At the PW91 level, Ga₂InN₃ (space group P3m1) ([112̄0]–[0001] shear strain: +6.75%) (remark: doubtful: the differences between the cells may be largely numerical noise or rounding) shows an effective mass of electrons of 0.09 m0. At the AM05 level, Mg₂GeSnO₆ (space group Cc) (+1.5% biaxial strain parallel to (100), zero out-of-plane strain) shows an effective mass of electrons of 0.36 m0. At the DFT (PBE) level, NaRb₅Se₃ (space group P6̄2m) shows an effective mass of electrons of 0.27 m0. According to PW91, Al₃GaN₄ (space group Cm) ((001) in-plane biaxial strain of -2.25%) has an effective mass of electrons of 0.29 m0. At the optB88-vdW level, cubic perovskite yttrium orthoaluminate shows an effective mass of electrons of 0.47 m0. According to DFT (PBEsol), a nanosheet of GeSb₂SeTe₃ (biaxially strained in plane by -1.2%) has an effective mass of electrons of 0.10 m0. At the DFT (PBEsol) level, 6H-silicon carbide (remark: doubtful: the k-points may have missed a band edge, or a crossing of bands) shows an effective mass of electrons of 0.49 m0. As measured, it has an electron mass of 0.69 m_e (6H). According to DFT (PBE), aluminum niobate (space group Imm2) (remark: doubtful) has an effective mass of electrons of 1.60 m0. At the GFN1-xTB (tight binding) level, W2Mo2S7Se (space group Pm) (-0.5% biaxial strain in the (001) plane) shows an effective mass of electrons of 0.83 m0. According to DFT (PBEsol), InScN₂ (space group Cm) (-3.6% strain along [100], no Poisson relaxation) (remark: doubtful) has an effective mass of electrons of 0.34 m0. According to DFT (r2SCAN), YScSi₂O₇ (space group C2) has an effective mass of electrons of 1.92 m0. At the rev-vdW-DF2 level, CdGe2I6 (space group P-3m1) (+0.75% shear strain between [11-20] and [1-100]) (remark: doubtful) shows an effective mass of electrons of 0.63 m0. According to DFT (PBE), InCu₂ScO₄ (space group P2/m) ((001) in-plane biaxial strain of +1%) has an effective mass of electrons of 0.67 m0. At the DFT (PBE) level, Pb₃S₂Se (space group P3̄m1) (remark: doubtful: the gap is so narrow that the bands may be inverted) shows an effective mass of electrons of 0.11 m0. According to TPSS, Cs₃SbAsI₉ (space group P3m1) has an effective mass of electrons of 0.34 m0. According to DFT (PBEsol), InScSi₂O₇ (space group C2) has an effective mass of electrons of 0.52 m0. At the DFT (PBEsol) level, ZnCdMgTe₃ (space group P3m1) ((0001) in-plane biaxial strain of +1%) shows an effective mass of electrons of 0.09 m0. At the DFT (PBEsol) level, Al₂SrB₂O₇ (space group R32) shows an effective mass of electrons of 0.54 m0. At the DFT (r2SCAN) level, calcium zirconate (space group Pnma) shows an effective mass of electrons of 0.79 m0. At the DFT (LDA) level, GaAlN2 (space group P3m1) (+2% uniaxial strain along [0001]) shows an effective mass of electrons of 0.26 m0. At the PBE+D3 level, ZnCd₂BeSe₄ (space group Pm) shows an effective mass of electrons of 0.11 m0. According to DFT (LDA), low-temperature lithium arsenate has an effective mass of electrons of 0.60 m0. At the DFT (PBEsol) level, Pt₃Ti₃Ge₂Si (space group C222₁) shows an effective mass of electrons of 0.54 m0. At the RPBE level, AlSc₃O₆ (space group R3) shows an effective mass of electrons of 2.65 m0.